{"formula": "MgPb7Se8", "sg": "P-1", "case": "neutral Cu interstitial, 32-atom cell", "xc": "GGA-PBEsol", "theoretical maximum gap around the Fermi energy [eV]": 0.373, "theoretical E_gap (HOMO-LUMO) [eV]": 0.000}